* polar orthorhombic (Pca21) Hf0.25Zr0.75O2 with Si on 3.12% of the cation sites, stress-free, one quasi-random Zr24Hf7SiO64 cell, uniform polarization reversal through the tetragonal structure: r2SCAN+rVV10 mean displacement of the anion sublattice relative to the cation sublattice 0.515 Å, path-averaged effective charge of an anion -1.95 e
* SiO2(101) (α-cristobalite, 4.9 single silanols/nm²), band of the Hf-O stretch of OH bonded to Hf (mixed with the bend of OH bonded to Hf; the 2nd highest in wavenumber of 3 such; one mode per cell) at the reacting site before the step Hf-O-H* + GaMe3 → Hf-O-GaMe2* + CH4 (earlier: HfCl4 binds at O-H and loses Cl as HCl, then H2O replaces the grafted group's Cl with OH, releasing HCl (three times)), in-plane cell area of 1.6 nm²: rev-vdW-DF2 (remark: not checked against measurements; less sure, as it couples to atoms that were held) IR intensity per cell from the dynamic dipole normal to the surface 1.1 km/mol
* H2_ads → 2 H_ads on Mo(110) (CO precoverage = 12.5 nm⁻²), in-plane cell area 1.12 nm²: optB88-vdW//rev-vdW-DF2 (remark: not checked against measurements) ΔE of reaction with adsorbates at infinite separation -0.59 eV
* amorphous InZnO_x (In/Zn = 1/1), Zn atom (bonded to 4 O at 1.95 to 2.07 Å) (the higher in coupling of 2 such), melt-quench model no. 5, without defects: LAK on r2SCAN geometries (remark: such values missed their lab check; a learned potential made the glass) C_Q(⁶⁷Zn) -16.3 MHz
* reaction Si2Cl6* → 2 SiCl3* on Si-terminated NbSi2(10-12) precovered with 7.8 Cl per nm², in-plane cell area 1.53 nm²: r2SCAN+rVV10//rev-vdW-DF2 (remark: the same calculation in rev-vdW-DF2 missed its lab check on clean surfaces' barriers; the surface itself rearranges; the layer rearranges into a lower form than its reference; counts from the reactant's rearranged layer; the top may be too high, as its layer is in a higher form than the reactant's; only an estimate, as no saddle converged) activation energy (E_a) relative to the adsorbed reactant state 5.08 eV
* the aqueous conversion of [Te(C4H3O6)(OH)4]⁻ (octahedral, singlet, ligand bound by 2 alcohol O, protonated at carboxyl O) to [Te(C4H3O6)(OH)4]⁻ (octahedral, singlet, ligand bound by 1 alcohol O and 1 carboxyl O, protonated at alcohol O), ligand, in any protonation state: L-tartrate: r2SCAN-D4/SMD//B3LYP-D4 with no outer waters (remark: not checked against measurements) change in standard Gibbs free energy at 25 °C 3.1 kJ mol⁻¹
* aniline adsorbed on bare Ni(100), coverage 1.04 per nm², intact: r2SCAN+rVV10 E_def(surface) 0.24 eV, adsorbate deformation energy 1.03 eV, interaction energy between the deformed adsorbate and the deformed surface -4.46 eV, nonlocal dispersion contribution to the adsorption energy -0.75 eV
* AcBbA BcCaB-stacked bilayer In2S3 (α-In2Se3 structure) with the tetrahedral sides facing each other, out-of-plane pressure of 8 GPa, stacking labeled bottom to top, anions in uppercase: HSE06 on r2SCAN+rVV10 geometries (remark: not checked against measurements; a layer's own planes slip at some shifts, so it may keep its form only by symmetry) theoretical E_g 1.89 eV
* bond cleavage in CH3OH* to yield CH3O* and H* on Ru(10-15) with an acetylacetonate adlayer of 1.8 ligands nm⁻², 1.69 nm² cell, acac: acetylacetonate: harmonic transition-state theory on rev-vdW-DF2 (remark: this method missed its lab check on clean surfaces' barriers; the barrier may be too high, as the path starts above the reactants' lowest state) log₁₀ of the forward rate constant k_f (s⁻¹) at 200 °C 2.1, log₁₀ of the forward rate constant k_f (s⁻¹) at 300 °C 4.1, log₁₀ of the forward rate constant k_f (s⁻¹) at 400 °C 5.5, log10 of the reverse rate constant in s⁻¹ at 300 °C, per site at unit coverages -2.3
* regular bond between Si and O near the interface of amorphous SiO2 on β-phase Ga2O3(-201), 1.7 Å into the amorphous SiO2 from interface 1, total charge 0, reaction: Si-O + H2O → Si-OH + H-O: hybrid DFT (HSE06) (remark: one path at one site in one model; the bonds that change differ from those named; not checked against measurements) energy barrier from the initial state to the transition state 0.07 eV, E_TS − E_FS 1.11 eV, ΔE_rxn -1.04 eV
* bare AlN(10-10), C atom (bonded to H and 2 C, and to Al of the surface; one of 2 alike) of adsorbed HfCp(NMe2)3 (with a ligand detached from its metal), coverage 0.59 per nm²: r2SCAN+rVV10 (remark: partly dissociated, with a bond stretched by over 18%; at best metastable, as a reacted form is lower) internuclear distance of the carbon-hydrogen bond 1.10 Å, shortest C–C bond 1.41 Å, C-C bond length (max) 1.47 Å, C–Al bond length to the surface 2.21 Å, height above the topmost non-hydrogen atom of the adsorbate-free surface 1.9 Å
* amorphous Ga-Zn oxide (Ga:Zn = 1:5), Zn atom (bonded to 4 O; 3.10 Å from the defect) at an O vacancy with one H 2.3 Å away (charge -1; as H on metal; the missing O was bonded to 2 Ga and 1 Zn; the metals nearest to the vacant site are Ga at 1.6 Å, Ga at 1.8 Å, Zn at 2.5 Å, Zn at 2.9 Å and Zn at 3.3 Å): HSE06 on r2SCAN geometries (remark: such values missed their lab check; a learned potential made the glass; metals trap two of the electrons, and in HSE06 such forms are almost never as stable as charge +1) C_Q(⁶⁷Zn) -8.0 MHz
* HfZrO4 (hafnium zirconate) in Pc, no. 7, substitutional Zn on the Hf site, polar orthorhombic phase, Hf and Zr in alternate (001) planes, charge -1, spin 1/2, about C1 symmetry, nucleus: O with 1 Zn at 2.09 Å, 1 Hf at 2.26 Å and 1 Zr at 2.28 Å, with the most spin: hybrid DFT (HSE06) (remark: this charge is never the stable one) ¹⁷O isotropic hyperfine coupling constant -49.1 MHz, axial component of the ¹⁷O hyperfine tensor, (A∥ − A_iso)/2 -126 MHz, eQV_zz/h at the ¹⁷O nucleus -14.1 MHz, quadrupolar asymmetry parameter η_Q 0.10, N↑ − N↓ in the atom's Voronoi cell 0.852 electrons, integrated s spin density inside the atomic PAW sphere 0.012 electrons
* amorphous GeO2, one NH3 molecule, at one cell's bottleneck, in a ring of 11 Ge and 11 O atoms, centred 1.67 Å from the nearest atom of the undisturbed glass, closest contact H to O 2.16 Å: r2SCAN+rVV10 (remark: not checked against measurements; a learned potential made the glass; a lower path may be missing) energy barrier for permeation from the gas phase to the highest saddle point on the most favourable path through the glass -0.09 eV, activation energy for diffusion, from the most stable site to the top of the easiest path through the glass 1.27 eV, change in the permeation barrier due to zero-point motion 0.09 eV
* pristine CoSi2(111) terminated by a complete Si–Co–Si triple layer, surface Co atom (bonded to 7 Si, and to Cl and Mo of the adsorbate; 0.4 Å below the adsorbate-free surface's top heavy atom) beside reacted MoOCl4 (split into Cl2MoO (on Co and Si), Cl (on Si) and Cl (on Co and Si)), coverage 0.91 × 10¹⁴ cm⁻²: RPBE ΔSCF on r2SCAN+rVV10 geometries (remark: its lab check passed, but had no case like this; its calibration, in a metal, may not carry over; other products may be lower) Co 2p3/2 core-level binding energy relative to E_F (calibrated against one experimental peak) 778.49 eV
* gaseous GaMe2(NMe3), name: dimethyl(trimethylamine)gallium: G0W0@ωB97X-D3(BJ)//ωB97X-D3(BJ) (remark: not checked against measurements) binding energy of occupied level 13 counted down from the HOMO, degenerate levels counted once 20.6 eV, binding energy of occupied level 14 counted down from the HOMO, degenerate levels counted once 20.9 eV, binding energy of occupied level 15 counted down from the HOMO, degenerate levels counted once 21.2 eV, binding energy of occupied level 16 counted down from the HOMO, degenerate levels counted once 23.8 eV, binding energy of occupied level 17 counted down from the HOMO, degenerate levels counted once 24.0 eV, binding energy of occupied level 18 counted down from the HOMO, degenerate levels counted once 24.1 eV
* V_S–Cl pair near the amorphous HfO2/1L WS2 heterointerface, distance to interface 1 = 1.5 Å, in 1L-WS2: HSE06+D3(BJ) (remark: one site in one model) total spin magnetic moment (q = +1) 0.00 μB, nearest-neighbor distance of the Cl atom, to W, charge state +1 2.457 Å, net atomic charge on the Cl atom from IAO population analysis, charge state +1 -0.01 e
* bare (110)-oriented niobium surface, ordered monolayer of the phosphonic acid C18H39O3P (R-PO(OH)2 → RPO3H* + ½ H2, R = octadecyl), 2-molecule cell, 3.72 molecules/nm²: optB88-vdW on rev-vdW-DF2 geometries (remark: not checked against measurements) ΔE_rxn per molecule (vs uncoated surface + gas, negative if favourable) -5.34 eV
* 4H-SiC in P63mc, Al on Si's site next to interstitial C, 4H polytype, charge +3, Cs symmetry, atom: the defect's C, with 2 C and 1 Al as neighbours: DFT (r2SCAN) (remark: further local modes may be missing) ω_E (stiffest axis, all other atoms clamped) 1380 1/cm, second-highest vibrational wavenumber from the single-atom partial Hessian (all other atoms frozen) 577 1/cm, Einstein wavenumber along the softest principal axis (all other atoms fixed) 476 1/cm
* an O vacancy with added F near the interface of amorphous ZrO2 on amorphous Al2O3, 5.2 Å into the amorphous Al2O3 from interface 1: DFT (r2SCAN) (remark: one site in one model; shallow levels aren't counted; a nearby site is lower; a lower state of another sort isn't counted) stable charge state across the a-ZrO2 band gap 1 e
* clean NiSi(010) surface (indexed in Pnma with b as the shortest axis), N atom (bonded to 2 C and Sn, and to Ni of the surface; one of 2 alike) of intact adsorbed Sn(NMe2)4, coverage 0.44 × 10¹⁴ cm⁻²: r2SCAN+rVV10 (remark: the thin slab distorts; the surface is metastable, as it has a lower form; at best metastable, as a reacted form is lower) minimum bond distance r_min(N–C) 1.46 Å, longest N–C bond length 1.47 Å, internuclear distance of the nitrogen-tin bond 2.35 Å, N–Ni bond length to the surface 2.01 Å, height above the topmost non-hydrogen atom of the adsorbate-free surface 2.2 Å
* the gas-phase protolysis HfF3I + HI → HfF2I2 + HF: transition-state theory with Eckart tunneling on CCSD(T)//ωB97X-D3(BJ) (remark: the same calculation in ωB97M-V missed its lab check on rates; its basis overbinds saddles with such heavy atoms, so the barrier is probably too low) log10 of the high-pressure-limit rate constant (cm³ molecule⁻¹ s⁻¹) at 100 °C -18.1, log10 of the high-pressure-limit rate constant (cm³ molecule⁻¹ s⁻¹) at 200 °C -17.1, log10 of the high-pressure-limit rate constant (cm³ molecule⁻¹ s⁻¹) at 300 °C -16.4, log10 of the high-pressure-limit rate constant (cm³ molecule⁻¹ s⁻¹) at 400 °C -15.9
* monoclinic hafnium(IV) oxide, Lu-Lu pair (Lu_Hf–Lu_Hf), total magnetic moment 1 μB for q = +1 and 0 μB for q = 0: hybrid DFT (HSE06) (remark: the host also self-traps holes; such energies were too low in their lab check) vertical excitation energy from the VBM to the defect level, initial charge state +1 1.75 eV
* gaseous SiHBr3, name: tribromosilane: G0W0@ωB97X-D3(BJ)//ωB97X-D3(BJ) binding energy of occupied level 1 counted down from the HOMO, degenerate levels counted once 10.9 eV, binding energy of occupied level 2 counted down from the HOMO, degenerate levels counted once 11.3 eV, binding energy of occupied level 3 counted down from the HOMO, degenerate levels counted once 11.8 eV, binding energy of occupied level 4 counted down from the HOMO, degenerate levels counted once 13.7 eV, binding energy of occupied level 5 counted down from the HOMO, degenerate levels counted once 14.2 eV, binding energy of occupied level 6 counted down from the HOMO, degenerate levels counted once 17.9 eV